DFT-r2SCAN gives diffusion of Mn along the Σ9 (221)[1-10] symmetric tilt grain boundary of fcc Cu (remark: this method missed its lab check; may depend on the cell's width) a change in diffusion activation energy from bulk to boundary (direction of lowest activation energy) of -0.97 eV and a Q_gb − Q_v + E_seg (minimum over directions, E_seg < 0 for segregation) of -1.07 eV.

DFT-r2SCAN gives diffusion of Ni along the Σ9 (221)[1-10] symmetric tilt grain boundary of fcc Ag (remark: this method missed its lab check; may depend on the cell's width) a change in diffusion activation energy from bulk to boundary (direction of lowest activation energy) of -0.93 eV and a Q_gb − Q_v + E_seg (minimum over directions, E_seg < 0 for segregation) of -0.99 eV.

RPBE gives Cu diffusion along the (10-12)[1-210] symmetric tilt grain boundary in hcp Ru (remark: the same calculation in r2SCAN missed its lab check; may depend on the cell's width) a change in diffusion activation energy from bulk to boundary (direction of lowest activation energy) of -1.04 eV and a Q_gb − Q_v + E_seg (minimum over directions, E_seg < 0 for segregation) of -1.53 eV.

DFT-PBEsol gives O diffusion along the coincidence interface of Mo(110) with Ta-terminated WC-type TaN(0001) (matched at 15:14 surface cells, rotated by 0.4°, TaN strained by 1.4% and -0.7%) (remark: the same calculation in r2SCAN missed its lab check; an idealized interface; the saddle lies below the minimum in this method, so it's no true barrier) a change in diffusion activation energy from bulk to boundary (direction of lowest activation energy) of 1.81 eV and a Q_gb − Q_v + E_seg (minimum over directions, E_seg < 0 for segregation) of -0.63 eV.